DFT results

Q: What does AM05 give for Ga₂CO (space group P4̄m2, No. 115)?
A: The average volume per atom is 12.1 Å³ per atom.

Q: What does WC give for RbLi2Sb (space group R-3m)?
A: The calculated band-gap energy is 0.54 eV.

Q: What does mTASK give for the rubidium yttrium scandium selenide Rb₂YScSe₄ (space group P2/m, No. 10) (-1.2% [001] uniaxial strain)?
A: The calculated E_g^dir is 3.109 eV.

Q: What does HISS give for Hf2NbZn (space group P4/mmm) (remark: doubtful: it relaxed to a cell whose proportions differ from the given one's by over 8%)?
A: The calculated band-gap energy is 0.00 eV.

Q: What does PBEsol give for sinoite (Si₂N₂O) (-1.5% [001] uniaxial strain) (remark: without LO-TO splitting)?
A: The highest Γ-point phonon frequency is 1059 cm⁻¹.

Q: What does PET-OMAD-S (machine-learned potential) give for GaAl₃S₄Te₂ (space group Cm, No. 8)?
A: The ΔE_f is -0.78 eV/atom.

Task: estimate the SevenNet-0 (machine-learned potential) result for Cs₃SO₄Cl (space group P4̄3m, No. 215).
Answer: Voigt–Reuss–Hill shear modulus 9.19 GPa, Young's modulus (Voigt–Reuss–Hill average) 24.95 GPa, elastic constant C11 57.66 GPa, elastic constant C12 14.93 GPa, elastic constant C44 4.80 GPa and Poisson's ratio (Hill) 0.357

Q: What does AM05+SOC give for SiGe₄C (space group P3m1, No. 156) (at p = 3 GPa)?
A: The near-Fermi-level density of states (DOS, window half-width ≈ 0.2 eV) is 0.087 states/eV per atom.

Q: What does PBEsol give for GaAl3N4 (space group R3m) (at 8 GPa) (remark: without LO-TO splitting)?
A: The highest Γ-point phonon frequency is 851 cm⁻¹.

Q: What does PET-MAD-S 1.6 (machine-learned potential) give for Mg4ZnO5 (space group I4/m) (+0.5% biaxial strain in the (100) plane)?
A: The elastic strain energy is 0.477 meV per atom and the mean in-plane normal stress in the tension-positive convention is 1.633 GPa.

Task: estimate the HISS result for the samarium rhodium carbide SmRh₃C (space group Pm3̄m, No. 221).
Answer: calculated band-gap energy 0.00 eV

Q: What does LDA give for BAlAs₂ (space group Pmm2, No. 25)?
A: The calculated E_g^dir is 0.178 eV.

Q: What does BLYP give for the lutetium copper oxide LuCuO₂ (space group R3̄m, No. 166) ((101̄0) plane strained biaxially by +2%, remaining dimensions unchanged)?
A: The calculated E_g^dir is 2.759 eV.

Task: estimate the HSE06 result for the Ti-Pt-Ni-Al compound Ti₂PtNiAl₂ (space group P6̄m2, No. 187).
Answer: near-Fermi-level density of states (DOS, window half-width ≈ 0.2 eV) 0.527 states/eV per atom

Task: estimate the GW (G0W0@PBEsol) result for AgHS (space group Aem2) (+1.5% biaxial strain in the (100) plane, other dimensions held).
Answer: calculated E_g^dir 3.727 eV

Q: What does PBEsol give for the strontium iridium aluminum silicide Sr₂Ir₂AlSi (space group P4mm, No. 99) (-4.5% equibiaxial strain in (001))?
A: The average volume per atom is 22.6 Å³ per atom.

Task: estimate the MACE-MPA-0 (machine-learned potential) result for K2GaAlO4 (space group I-4).
Answer: lowest optical phonon frequency at Γ (imaginary shown as negative) 79.66 cm⁻¹

Q: What does optB88-vdW give for the Ti-Cd compound TiCd₂ (space group P6/mmm, No. 191)?
A: The average volume per atom is 19.7 Å³ per atom.

Task: estimate the r2SCAN+rVV10 result for InGeSbSe4 (space group R3m) (+6.75% shear strain between [11-20] and [0001]) (remark: without LO-TO splitting).
Answer: highest Γ-point phonon frequency 220 cm⁻¹

Task: estimate the r2SCAN+D3(BJ)-ATM result for the calcium magnesium cadmium oxide CaMg₂CdO₄ (space group Cmmm, No. 65) (-1.5% equibiaxial strain in (001)) (remark: without LO-TO splitting).
Answer: highest Γ-point phonon frequency 608 cm⁻¹

Task: estimate the r2SCAN+rVV10 result for Al₃GaN₃As (space group P3m1, No. 156).
Answer: lowest optical phonon frequency at Γ (imaginary shown as negative) 43.16 cm⁻¹

Q: What does PBEsol give for the titanium zirconium nickel antimonide Ti₂ZrNi₄Sb₄ (space group I4̄2m, No. 121)?
A: The lowest optical phonon frequency at Γ (imaginary shown as negative) is 102.4 cm⁻¹.

Q: What does BEEF-vdW give for the tantalum niobium carbide Ta₅NbC₄ (space group P4/m, No. 83)?
A: The near-Fermi-level density of states (DOS, window half-width ≈ 0.2 eV) is 0.432 states/eV per atom.

Task: estimate the SevenNet-0 (machine-learned potential) result for the lithium telluride Li₃Te₂ (space group P4mm, No. 99).
Answer: ΔE_f -0.79 eV/atom

Q: What does rVV10 give for Sn₂Se₃Te (space group P3m1, No. 156) (remark: without LO-TO splitting)?
A: The highest Γ-point phonon frequency is 213 cm⁻¹.

Q: What does r2SCAN give for Ca₃SiO₅ (space group P4̄3m, No. 215) (remark: doubtful)?
A: The directional harmonic mean hole mass ⟨1/m_h*⟩⁻¹ is 2.377 m_e.

Task: estimate the HSE06 result for the nickel platinum fluoride NiPtF₆ (space group R3̄, No. 148).
Answer: calculated band-gap energy 4.44 eV

Task: estimate the rVV10 result for CBrN (space group Pmmn, No. 59) (at p = 4 GPa).
Answer: lowest optical phonon frequency at Γ (imaginary shown as negative) 82.60 cm⁻¹

Task: estimate the PBEsol result for ScRhPt2 (space group P4/mmm) (on the lattice of ScRhAu2).
Answer: near-Fermi-level density of states (DOS, window half-width ≈ 0.2 eV) 0.925 states/eV per atom, average Fermi velocity 3.928 10⁵ m/s, orientationally averaged unscreened plasma frequency 5.524 eV, intraband plasma frequency ω_p (E ∥ ab) 5.563 eV, c-axis Drude plasma frequency 5.446 eV and orientation-averaged ρλ product 7.919 10⁻¹⁶ Ω m²

Q: What does SevenNet-l3i5 (machine-learned potential) give for the Ni-Pt-Al compound NiPtAl₂ (space group P4/mmm, No. 123) (+0.8% [001] uniaxial strain) (remark: doubtful: it relaxed to a cell whose proportions differ from the given one's by over 8%)?
A: The elastic strain energy is 0.249 meV per atom and the longitudinal stress in uniaxial tension (+) or compression (−) is 0.759 GPa.

Task: estimate the Stillinger-Weber (force field) result for Zn₇CdSe₂Te₆ (space group Pmm2, No. 25) (-1.6% equibiaxial strain in (010)).
Answer: elastic strain energy 4.371 meV per atom and mean in-plane normal stress in the tension-positive convention -1.634 GPa

Q: What does CAM-B3LYP give for K4Li4TeSe3 (space group Pm)?
A: The calculated band-gap energy is 6.09 eV.